compound	space group	case	method	remark	result
α-AlF3(01-12) at its sixfold site	-	reaction Al(NMe3)* + 3 F* → Al vacancy + AlF3(NMe3)(g) at a top Al atom (originally bonded to 6 F), 1.92 nm² cell	r2SCAN+rVV10	not checked against measurements; a state may be metastable	energy change on desorption of the etch product 5.36 eV
orthorhombic ZrSi2 (zirconium disilicide)	Cmcm	single additional P atom, having taken the site of one Si, which it pushed off	RPBE + defect scattering theory	not checked against measurements; a host atom left its site as it relaxed	direction-averaged residual resistivity per atomic percent in the dilute limit 65.8 μΩ cm per at.%
NO adsorbed on bare rutile SnO2(110)	-	coverage 0.78 per nm², intact	rev-vdW-DF2//r2SCAN+rVV10	not checked against measurements; a self-trapped state could be lower; the gap nearly closes, so it's sensitive to the cell and method; depends on the slab's thickness	electronic adsorption energy ΔE_ads, exothermic negative -0.99 eV
formation of Nb(CH2)(CH3)2Cl2 and H2 from Nb(CH3)3Cl2 and a free H atom via gas-phase abstraction	-	-	ωB97X-D3(BJ)	-	entropy of activation at 298 K and 1 bar (doublet pathway, from separated reactants) -87.6 J/(mol K); vibrational zero-point component of Δ‡H on the doublet PES referenced to the separated reactants -5.6 kJ/mol